{"compound": "amorphous Al2O3 with 7.2 OH per nm²", "system": "reaction O-H* + InCp → O-In* + CpH (InCp = (cyclopentadienyl)indium) at a full inhibitor layer of (dimethylamino)trimethylsilane (bound by SiMe3(NMe2) + H* → SiC3H9* + C2H7N; 2.7 per nm²), 1.11 nm² cell", "method": "HSE06-D3(BJ)//r2SCAN+rVV10", "remark": "not checked against measurements; one patch of a glass that a learned potential made; the slab has a lower form", "ΔE‡ relative to the separated reactants [eV]": 0.31, "surface reaction barrier starting from the adsorbed state [eV]": 0.96, "ΔE_TS, inhibited minus uninhibited surface, each at its best site [eV]": 0.45, "ΔE_rxn (separated reactants → adsorbed products) [eV]": -0.77, "ΔE_r for non-interacting reactants going to non-interacting products [eV]": -0.29}
{"compound": "bare W(110)", "system": "reaction HfCp(NMe2)3 → Hf(C5H5)(NMe2)2* + NMe2* (HfCp(NMe2)3 = (cyclopentadienyl)tris(dimethylamido)hafnium) at a full inhibitor layer of butyltrihydroxysilane (bound by Si(nBu)(OH)3 → SiC4H11O3* + ½ H2; 5.4 per nm²), 1.48 nm² cell, gas at 10 Pa", "method": "transition-state theory on rev-vdW-DF2//r2SCAN+rVV10", "remark": "not checked against measurements; a surface atom is drawn up, over an unknown barrier; from a constrained structure, not a true saddle; with estimated vibrations", "log10 of the surface reaction rate constant relative to the adsorbed state, k in s⁻¹, T = 250 °C": -94.3}
{"compound": "pristine TiN(100)", "system": "bis(ethylcyclopentadienyl)manganese adsorbed, surface cell area 1.16 nm²", "method": "r2SCAN+rVV10", "remark": "crowded by its periodic images; the adsorbed molecule has a nearly broken bond", "closest approach of the molecule's Mn to any surface N atom [Å]": 1.99, "closest approach of the molecule's C to any surface Ti atom [Å]": 2.59, "maximum adsorption-induced Mn–C bond stretching in the molecule [%]": 91, "Q_Bader(adsorbate) [e]": -0.35}
{"compound": "amorphous HfO2 surface bearing 6.7 OH groups per nm²", "system": "reaction O-H* + HfCp(OMe)3 → O-Hf(C5H5)(OMe)2* + MeOH (HfCp(OMe)3 = (cyclopentadienyl)trimethoxohafnium) at a full inhibitor layer of aniline (bound by aniline + OH* → C6H6N* + H2O; 4.2 per nm²), surface cell area 1.19 nm²", "method": "optB88-vdW//r2SCAN+rVV10", "remark": "not checked against measurements; a surface atom is drawn up, over an unknown barrier; one patch of a glass that a learned potential made", "ΔE_rxn (separated reactants → adsorbed products) [eV]": 0.47, "ΔE_r for non-interacting reactants going to non-interacting products [eV]": 1.06}
{"compound": "pristine Ru(10-10)", "system": "reaction MoCl5 → MoCl4* + Cl* at a full inhibitor layer of aniline (bound by aniline → C6H6N* + ½ H2; 3.3 per nm²), less one molecule per cell,, 0.92 nm² slab cell, gas phase at 10 Pa", "method": "transition-state theory on r2SCAN+rVV10", "remark": "not checked against measurements; r2SCAN+rVV10's magnetism here may be an artefact; the inhibitors move aside, over an unknown barrier; with estimated vibrations", "log10 of forward reaction events per site per second at 400 °C, disregarding the reverse reaction": 4.1}
{"compound": "Si(100)-(2×1), with one OH and one H on each dimer, and every OH on the same side of the row", "system": "reaction O-H* + Hf(NMe2)4 → O-Hf(NMe2)3* + HNMe2 (Hf(NMe2)4 = tetrakis(dimethylamido)hafnium) at a full inhibitor layer of (dimethylamino)trimethylsilane (bound by SiMe3(NMe2) + H* → SiC3H9* + C2H7N; 3.4 per nm²), less one molecule per cell,, 1.18 nm² cell", "method": "r2SCAN+rVV10", "remark": "not checked against measurements", "ΔE_rxn (separated reactants → adsorbed products) [eV]": -1.50, "ΔE_r for non-interacting reactants going to non-interacting products [eV]": -1.44}
{"compound": "pristine Cu(111)", "system": "reaction [C2H3O2]* + Hf(OiPr)4 → OiPr* + [C2H3O2]Hf(OiPr)3* (Hf(OiPr)4 = tetraisopropoxohafnium) at a full inhibitor layer of acetic acid (bound by AcOH → C2H3O2* + ½ H2; 6.7 per nm²), surface cell area 1.48 nm²", "method": "rev-vdW-DF2//r2SCAN+rVV10", "remark": "not checked against measurements; a product has no bond to the surface, and might desorb", "ΔE_rxn (separated reactants → adsorbed products) [eV]": 0.16}
{"compound": "amorphous SiO2 surface bearing 4.1 OH groups per nm²", "system": "reaction O-H* + HfCl4 → O-HfCl3* + HCl at a full inhibitor layer of benzoic acid (bound by PhCOOH + OH* → C7H5O2* + H2O; 3.4 per nm²), 1.45 nm² slab cell, gas phase at 10 Pa", "method": "transition-state theory on optB88-vdW//r2SCAN+rVV10", "remark": "not checked against measurements; one patch of a glass that a learned potential made; the slab has a lower form; with estimated vibrations", "log10 of the surface reaction rate constant relative to the adsorbed state, k in s⁻¹, T = 250 °C": -4.6}
{"compound": "amorphous MoO3 with 4.1 OH per nm² (a model of molybdenum's native oxide), carrying the product of Ru(PhEt)(Et-chd) → Ru(PhEt)* + Et-chd", "system": "reaction Ru(PhEt)* + H2 → RuH(PhEt)* + H* (with that H on an atom that held the fragment), 1.46 nm² cell", "method": "optB88-vdW//r2SCAN+rVV10", "remark": "not checked against measurements; one patch of a glass that a learned potential made; the precursor's own reaction is doubtful", "ΔE_rxn (separated reactants → adsorbed products) [eV]": 0.11}
{"compound": "pristine Mo(110)", "system": "reaction [C4H9S]* + AlCl3 → Cl* + [C4H9S]AlCl2* at a full inhibitor layer of butanethiol (bound by BuSH → C4H9S* + ½ H2; 5.9 per nm²), less one molecule per cell,, 1.54 nm² slab cell, gas phase at 10 Pa", "method": "transition-state theory on r2SCAN+rVV10", "remark": "not checked against measurements; from a constrained structure, not a true saddle; the rate leaves out the wait in a deeper state, so may be far too fast; the top may be a constrained point on the way into the layer; with estimated vibrations", "log₁₀ of the Arrhenius prefactor for the surface reaction starting from the adsorbed state, in s⁻¹, at 250 °C": 12.9, "log10 of the surface reaction rate constant relative to the adsorbed state, k in s⁻¹, T = 250 °C": 8.3}
{"compound": "AlN(0001), with NH2 on three in four of the top Al atoms and NH3 on the rest, carrying the product of Mo(PhEt)2 → Mo(PhEt)* + PhEt", "system": "H2 adsorbed, 1.00 nm² slab cell, gas phase at 10 Pa", "method": "transition-state theory on optB88-vdW//r2SCAN+rVV10", "remark": "not checked against measurements; its electronic state is in doubt; the polar slab has an unscreened field; the precursor's own reaction is doubtful", "log10 of the equilibrium site occupancy (fraction of sites) by the intact molecule at 250 °C, neglecting reactions": -6.6}